DFT results

C23H11F5O2S2 [P-1], at 2 GPa by HSE06+D3(BJ) (remark: doubtful: the cell isn't fully relaxed) -> lowest zone-centre optic mode frequency (negative when imaginary) 42.15 cm-1
C5H10CdN4O4S2 [No. 19] by CHGNet 0.3.0+D3(BJ) (machine-learned potential) -> lowest zone-centre optic mode frequency (negative when imaginary) 21.21 cm-1
C1 P2 Sc4 [No. 139] by PET-OMat-S (machine-learned potential) -> lowest zone-centre optic mode frequency (negative when imaginary) 98.14 cm-1
Al1 Ge1 H1 Sr1 [No. 156], +2% biaxial strain in the (10-10) plane by PBEsol -> lowest zone-centre optic mode frequency (negative when imaginary) 113.8 cm-1
Zr2ZnN [Cmcm] by PBEsol -> lowest zone-centre optic mode frequency (negative when imaginary) 103.9 cm-1
Ge1 Mn4 Te5 [No. 166] by PBEsol (remark: not the ground state) -> lowest zone-centre optic mode frequency (negative when imaginary) 46.52 cm-1
RbKHgTe [F-43m] by PET-MAD-S 1.6 (machine-learned potential) -> lowest zone-centre optic mode frequency (negative when imaginary) 35.29 cm-1
Ge1 Ir2 Si1 [No. 129] by PET-OMat-S (machine-learned potential) -> lowest zone-centre optic mode frequency (negative when imaginary) 37.22 cm-1
Pd4Ag3Al [I4/mmm] by MACE-MPA-0 (machine-learned potential) -> lowest zone-centre optic mode frequency (negative when imaginary) 81.68 cm-1
Cs1 Hg2 Sb2 Tl1 [No. 164] by r²SCAN -> lowest zone-centre optic mode frequency (negative when imaginary) 15.24 cm-1
Au2 Lu1 [No. 191], +3.6% uniaxial strain along [0001] by vdW-DF-cx -> lowest zone-centre optic mode frequency (negative when imaginary) 42.92 cm-1
Bi1 Cd1 P1 Sr2 [No. 123] by PET-MAD-S 1.6 (machine-learned potential) -> lowest zone-centre optic mode frequency (negative when imaginary) -51.46 cm-1
Cr3 Mo1 [No. 63] by MACE-MPA-0 (machine-learned potential) -> lowest zone-centre optic mode frequency (negative when imaginary) 151.7 cm-1
Co2Cu3Fe3 [Pm] by EAM (force field) -> lowest zone-centre optic mode frequency (negative when imaginary) 105.9 cm-1
Co1 Mo8 [No. 139] by PBEsol -> lowest zone-centre optic mode frequency (negative when imaginary) 123.8 cm-1
Al1 Cu2 Ti1 [No. 194] by EAM (force field) -> lowest zone-centre optic mode frequency (negative when imaginary) 71.56 cm-1
PtAl4Sn [P4/mmm] by HSE06 -> lowest zone-centre optic mode frequency (negative when imaginary) 80.79 cm-1
Co2Cu4AgPt [Pmm2] by EAM (force field) -> lowest zone-centre optic mode frequency (negative when imaginary) 44.46 cm-1
Cu4 Mg1 Ti1 [No. 216] by PET-OMAD-S (machine-learned potential) -> lowest zone-centre optic mode frequency (negative when imaginary) 91.31 cm-1
monoclinic HfO2 [P21/c], -2.25% biaxial strain in the (001) plane by PBEsol (remark: doubtful) -> lowest zone-centre optic mode frequency (negative when imaginary) 82.64 cm-1
IrPd2NiSi4 [Pm] by SevenNet-l3i5 (machine-learned potential) -> lowest zone-centre optic mode frequency (negative when imaginary) 56.57 cm-1
Ba2 Bi1 O9 Pb2 Sc1 [No. 65] by SevenNet-0+D3(BJ) (machine-learned potential) -> lowest zone-centre optic mode frequency (negative when imaginary) -195.1 cm-1
Al4 Cu1 Gd1 Ge2 [No. 166] by PBEsol -> lowest zone-centre optic mode frequency (negative when imaginary) 69.34 cm-1
Ba1 O6 Pb1 Zr2 [No. 25] by SevenNet-l3i5 (machine-learned potential) -> lowest zone-centre optic mode frequency (negative when imaginary) 47.90 cm-1
Zn3Hg3S4Te2 [P3m1] by Stillinger-Weber (force field) -> lowest zone-centre optic mode frequency (negative when imaginary) 24.90 cm-1
SrZnSi [Pnma] by MACE-MPA-0 (machine-learned potential) -> lowest zone-centre optic mode frequency (negative when imaginary) 58.53 cm-1
Sb2 Se1 Sr4 [No. 139] by PBEsol -> lowest zone-centre optic mode frequency (negative when imaginary) -39.21 cm-1
Sr2CaZr3O9 [Pm] by MACE-MPA-0 (machine-learned potential) -> lowest zone-centre optic mode frequency (negative when imaginary) 48.54 cm-1
B4P3Bi [I-42m] by PET-OMAD-S (machine-learned potential) -> lowest zone-centre optic mode frequency (negative when imaginary) 169.1 cm-1
TaPd2Cu [I4/mmm] by LDA -> lowest zone-centre optic mode frequency (negative when imaginary) 149.7 cm-1
Ba1 Ge2 Ni1 [No. 63] by SevenNet-l3i5 (machine-learned potential) -> lowest zone-centre optic mode frequency (negative when imaginary) 44.76 cm-1
Ta8GaP3 [P422] by SevenNet-l3i5 (machine-learned potential) -> lowest zone-centre optic mode frequency (negative when imaginary) 60.33 cm-1